compound & space group & method & result \\
\hline
Ta6Nb5Pt & Immm, #71 & r²SCAN & imaginary part of the interband dielectric function at 0.5 eV 100; imaginary part of the interband dielectric function at 0.75 eV 57; imaginary part of the interband dielectric function at 1 eV 42; imaginary part of the interband dielectric function at 1.25 eV 37; imaginary part of the interband dielectric function at 1.5 eV 29; imaginary part of the interband dielectric function at 2 eV 21 \\
CrMnFe & P3m1 & r²SCAN & imaginary part of the interband dielectric function at 3 eV 19; imaginary part of the interband dielectric function at 5 eV 8.7 \\
RuRhP & Pnma & r²SCAN & imaginary part of the interband dielectric function at 3 eV 15; imaginary part of the interband dielectric function at 5 eV 11 \\
LaNi2Ge & R-3m & r²SCAN & imaginary part of the interband dielectric function at 3 eV 9.6; imaginary part of the interband dielectric function at 5 eV 6.6 \\
La2MgCBi & P4/mmm, #123 & r2SCAN+rVV10 & imaginary part of the interband dielectric function at 0.5 eV 8.2; imaginary part of the interband dielectric function at 0.75 eV 8.5; imaginary part of the interband dielectric function at 1 eV 11; imaginary part of the interband dielectric function at 1.25 eV 15; imaginary part of the interband dielectric function at 1.5 eV 11; imaginary part of the interband dielectric function at 2 eV 11 \\
Sr2Pd5Ga5 & Pmmm, #47 & r²SCAN & imaginary part of the interband dielectric function at 3 eV 7.4; imaginary part of the interband dielectric function at 5 eV 6.4 \\
ScRuH & Pmma, #51 & r²SCAN & imaginary part of the interband dielectric function at 3 eV 16; imaginary part of the interband dielectric function at 5 eV 9.0 \\
Ag8AuF6 & P-3 & r²SCAN & imaginary part of the interband dielectric function at 0.5 eV 14; imaginary part of the interband dielectric function at 0.75 eV 2.9; imaginary part of the interband dielectric function at 1 eV 1.5; imaginary part of the interband dielectric function at 1.25 eV 1.4; imaginary part of the interband dielectric function at 1.5 eV 2.3; imaginary part of the interband dielectric function at 2 eV 3.0 \\
ordered Nb2Ga0.5Al0.5 & P4/mcc, #124 & r²SCAN & imaginary part of the interband dielectric function at 0.5 eV 52; imaginary part of the interband dielectric function at 0.75 eV 42; imaginary part of the interband dielectric function at 1 eV 38; imaginary part of the interband dielectric function at 1.25 eV 38; imaginary part of the interband dielectric function at 1.5 eV 32; imaginary part of the interband dielectric function at 2 eV 24 \\
Ba2AuZn2 & C2/m, #12 & r²SCAN & imaginary part of the interband dielectric function at 0.5 eV 76; imaginary part of the interband dielectric function at 0.75 eV 53; imaginary part of the interband dielectric function at 1 eV 35; imaginary part of the interband dielectric function at 1.25 eV 26; imaginary part of the interband dielectric function at 1.5 eV 19; imaginary part of the interband dielectric function at 2 eV 8.8 \\
LiNdGe & P-62m, #189 & r²SCAN & imaginary part of the interband dielectric function at 3 eV 13; imaginary part of the interband dielectric function at 5 eV 7.1 \\
YSc2Ga4 & I4/mmm, #139 & r²SCAN & imaginary part of the interband dielectric function at 0.5 eV 43; imaginary part of the interband dielectric function at 0.75 eV 18; imaginary part of the interband dielectric function at 1 eV 16; imaginary part of the interband dielectric function at 1.25 eV 22; imaginary part of the interband dielectric function at 1.5 eV 27; imaginary part of the interband dielectric function at 2 eV 13 \\
Li2Nd2Ge3 & Cmcm, #63 & r²SCAN & imaginary part of the interband dielectric function at 0.5 eV 36; imaginary part of the interband dielectric function at 0.75 eV 26; imaginary part of the interband dielectric function at 1 eV 19; imaginary part of the interband dielectric function at 1.25 eV 15; imaginary part of the interband dielectric function at 1.5 eV 15; imaginary part of the interband dielectric function at 2 eV 19 \\
HfTi2ZnN & P4/mmm, #123 & r²SCAN & imaginary part of the interband dielectric function at 0.5 eV 30; imaginary part of the interband dielectric function at 0.75 eV 22; imaginary part of the interband dielectric function at 1 eV 21; imaginary part of the interband dielectric function at 1.25 eV 21; imaginary part of the interband dielectric function at 1.5 eV 22; imaginary part of the interband dielectric function at 2 eV 21 \\
Hf6PtBi2 & P-62m, #189 & r²SCAN & imaginary part of the interband dielectric function at 3 eV 14; imaginary part of the interband dielectric function at 5 eV 11 \\
LaTh4Se5 & C2/m & r2SCAN+rVV10 & imaginary part of the interband dielectric function at 3 eV 6.4; imaginary part of the interband dielectric function at 5 eV 5.9 \\